Computed values

CsMnFeF₆ in Imma; r²SCAN+U; net moment 0.0 μB/atom
Nb₇Mo₂ in Immm; r2SCAN; net moment 0.0 μB/atom
Ti2AlN in P63/mmc; r2SCAN; net moment 0.0 μB/atom
Mg₅Ga₂ in Ibam; LDA; net moment 0.0 μB/atom
Hf2NbMn3 in P21/m; r2SCAN; net moment 0.0 μB/atom
Mn₃Fe₃(PO₄)₄ in P2₁; r2SCAN (remark: the magnetic order is undecided); net moment 0.0 μB/atom
Ba3V2O8 in R-3m; HSE06; net moment 0.0 μB/atom
Sc3TaOs4 in Im-3m; r2SCAN; net moment 0.0 μB/atom
Zr₂SnC MAX phase in P6₃/mmc; r2SCAN; net moment 0.0 μB/atom
SrIn₂P₂ in P6₃/mmc; r²SCAN+rVV10; net moment 0.0 μB/atom
Zr₄CoN₂ in Cmcm; r2SCAN; net moment 0.0 μB/atom
La₄Cu₅Sb₈ in P4mm; r2SCAN; net moment 0.0 μB/atom
CoP₂O₆ in C2/c; r2SCAN; net moment 0.0 μB/atom
Sc₄SnS₂ in R3̄m; r2SCAN; net moment 0.0 μB/atom
CsNa₂AsO₄ in P2₁/m; r²SCAN+rVV10; net moment 0.0 μB/atom
TiNiP₂ in Pnma; r2SCAN; net moment 0.0 μB/atom
TbOF in P2₁/c; r²SCAN+rVV10 (remark: 4f moments left out); net moment 0.0 μB/atom
Na₆ZnO₄ in P6₃mc; HSE06; net moment 0.0 μB/atom
Ni₅Pd₄ in I4/mmm; r2SCAN; net moment 0.6 μB/atom
Zn₃Al₂Se₆ in R3; r²SCAN+rVV10; net moment 0.0 μB/atom
K₂PdBi₂ in Cmcm; r²SCAN+rVV10; net moment 0.0 μB/atom
TlTaTeO₆ in P312; r2SCAN; net moment 0.0 μB/atom
Ca₂Ge₇O₁₆ in P4̄b2; r²SCANh; net moment 0.0 μB/atom
Ca3Bi4 in Fdd2; r2SCAN; net moment 0.0 μB/atom
BiTeI in P3m1; r²SCAN+D4; net moment 0.0 μB/atom
Y₃InTe₂ in C2/m; r²SCAN+rVV10; net moment 0.0 μB/atom
InAs₃Se₆ in P2₁/m; r²SCAN+rVV10; net moment 0.0 μB/atom
Y₃Rh₄Hg in R3̄m; PBEsol; net moment 0.0 μB/atom
BiAl₂S₄ in P4/nnc; r²SCANh; net moment 0.0 μB/atom
La4Ir2I3 in P-3m1; r²SCAN+rVV10; net moment 0.0 μB/atom
Ba₂CeCu₄O₈ in Cmmm; r²SCAN+U; net moment 0.0 μB/atom
Ti₄Co₃ in R3̄; r2SCAN; net moment 0.5 μB/atom